Computed values

When GeAs$_{2}$S$_{6}$ [#146] is calculated with r²SCAN+rVV10, without spin-orbit coupling, averaged at 300 K, over all directions, the mean hole mass is 1.93 mₑ.
When In$_{3}$ScO$_{6}$ [#146] is calculated with r²SCAN+rVV10, averaged at 300 K, the mean hole mass is 3.16 mₑ.
We ran r²SCAN, averaged at 300 K, over all directions on calcite LuBO$_{3}$ and found that its mean hole mass is 1.56 mₑ.
We ran r²SCAN+rVV10, averaged at 300 K on Mg$_{2}$Na$_{3}$SbO$_{6}$ [#12] and found that its mean hole mass is 5.71 mₑ.
We ran r²SCAN+rVV10, averaged at 300 K on InMg$_{2}$AgS$_{4}$ [#31] and found that its mean hole mass is 1.64 mₑ.
When In$_{5}$KS$_{8}$ [#8] is calculated with r²SCAN+rVV10, without spin-orbit coupling, averaged at 300 K, over all directions, the mean hole mass is 1.09 mₑ.
We ran r²SCAN+rVV10, averaged at 300 K on GaMg$_{2}$AgTe$_{4}$ [#121] and found that its mean hole mass is 0.79 mₑ.
When wurtzite-derived WZn$_{3}$N$_{4}$ is calculated with r²SCAN, without spin-orbit coupling, averaged at 300 K, over all directions, the mean hole mass is 1.55 mₑ.